At the DFT-r2SCAN level, Mg at the Ru(0001)/β-Si3N4(0001) coincidence interface (one impurity atom per 1.58 nm², near-coincidence match of 25:3 surface cells, in-plane rotation 30°, misfit accommodated by straining Si3N4 2.6% and 2.6%) (remark: this method missed its lab check; an idealized interface, with no sites tried inside the Si3N4) shows a Rice-Wang change in work of separation per solute atom, solute on the Ru fracture surface (negative if embrittling) of 0.13 eV and a Δ(2γ_int), solute on the Ru fracture surface of 0.01 J/m2.
According to DFT-PBEsol, Se impurity at the Σ5 (210)[001] symmetric tilt grain boundary in face-centered cubic Cu (0.86 nm² per solute atom) (remark: only its sign in r2SCAN was checked against measurements) has a Rice-Wang ΔW_sep per solute, most favorable free-surface site on either side of the fracture (< 0 embrittling) of -1.78 eV.
At the RPBE level, F interstitial segregant at the (112)[1-10] symmetrical tilt grain boundary in C11b-type MoSi2 (0.82 nm² per solute atom) (remark: not checked against measurements) shows a Rice-Wang ΔW_sep per solute, most favorable free-surface site on either side of the fracture (< 0 embrittling) of -3.07 eV.
At the DFT-PBEsol level, F interstitial at the Σ5 (210)[001] symmetric tilt grain boundary in CsCl-type NiAl (0.73 nm² per solute atom) (remark: not checked against measurements) shows a Rice-Wang ΔW_sep per solute, most favorable free-surface site on either side of the fracture (< 0 embrittling) of -2.73 eV.
At the RPBE level, Al impurity at the coincidence interface of (111)-oriented Cu and (110)-oriented Mo (1.11 nm² of interface per solute atom, supercell with 10:8 surface cells, rotation angle 5.3°, in-plane strains in Mo of 0.3% and -1.7%) (remark: the same calculation in r2SCAN missed its lab check; an idealized interface, with no sites tried inside the Mo; the conductor would break within itself first) shows a Rice-Wang change in work of separation per solute atom, solute on the Mo fracture surface (negative if embrittling) of 0.57 eV.
According to DFT-r2SCAN, S substituting for Al at the coincidence interface of RuAl(110) with Ti(0001) (one solute atom per 1.26 nm², matched at 10:18 surface cells, rotated by 5.3°, Ti strained by -2.2% and -4.2%) (remark: this method missed its lab check; an idealized interface, with no sites tried inside the Ti; the conductor would break within itself first) has a Rice-Wang change in work of separation per solute atom, solute on the Ti fracture surface (negative if embrittling) of -1.40 eV and a Δ(2γ_int), solute on the Ti fracture surface of -0.18 J/m2.
At the RPBE level, S substituting for Al at the NiAl(110)/Ta-terminated WC-type TaN(0001) coincidence interface (one impurity atom per 1.51 nm², near-coincidence match of 13:20 surface cells, in-plane rotation 16.1°, misfit accommodated by straining TaN 1.5% and -0.6%) (remark: the same calculation in r2SCAN missed its lab check; an idealized interface, with no sites tried inside the TaN; the conductor would break within itself first) shows a Rice-Wang change in work of separation per solute atom, solute on the TaN fracture surface (negative if embrittling) of -2.47 eV.
According to RPBE, Cl substituting for Co at the Σ9 (221)[1-10] symmetric tilt grain boundary in fluorite CoSi2 (1.27 nm² per solute atom) (remark: not checked against measurements) has a Rice-Wang ΔW_sep per solute, most favorable free-surface site on either side of the fracture (< 0 embrittling) of -3.93 eV.